Calculated properties

Calculations on the band of the O-H stretch of hydrogen-bonded OH bonded to Si (the lower in wavenumber of 2 such; 2 modes per cell) at the reacting site after the step Ge-O-H* + HfCl4 → Ge-O-HfCl3* + HCl (earlier: GeCl4 binds at O-H and loses Cl as HCl, then H2O replaces the grafted group's Cl with OH, releasing HCl (three times)) on α-cristobalite SiO₂(101) surface with 4.9 single silanol groups per nm² (cell area 1.6 nm²) with rev-vdW-DF2 (remark: the product may have lower forms) yield a mean length of the stretching bonds of 0.991 Å.
With rev-vdW-DF2, we obtain for the band of the Si-N stretch of NH2 bonded to Hf and Si (4 modes per cell) at the reacting site after the step N-H* + HfCl4 → N-HfCl3* + HCl on β-Si₃N₄(0001) surface terminated with 6.0 NH₂ and 6.0 NH per nm² (cell area 1.5 nm²) (remark: the product may have lower forms) a mean length of the stretching bonds of 1.770 Å.
With r²SCAN+rVV10, we obtain for the band of the Si-B stretch of BH2 bonded to Ge and Si (one mode per cell) at the reacting site after the step BH3(g) → BH2* + H* (at the two atoms of one dimer (bare Si and bare Ge)) on Si(001)-(2×1):H surface (termination intact outside the sites involved) (cell area 2.4 nm²) (remark: other bonds also changed, which the equation doesn't show; the product may have lower forms) a mean length of the stretching bonds of 2.082 Å and a Cartesian force constant between the bond's two atoms (along the bond) of 5.3 eV/Å².
With rev-vdW-DF2, we obtain for the band of the O-H stretch of hydrogen-bonded OH bonded to two Hf (the lower in wavenumber of 2 such; one mode per cell) at the reacting site after the step N-H* + MoO2Cl2 → N-MoO2Cl* + HCl on aminated monoclinic HfO2(001), with 3.8 bridging NH2 and 3.8 bridging OH per nm² (1.1 nm² cell) (remark: the product may have lower forms) a mean length of the stretching bonds of 1.026 Å.